DFT results

crystal  symmetry  functional  average DOS within approximately ±0.2 eV of the Fermi level [states/eV per atom]
PtAgF6  R-3  DFT-LDA  0.863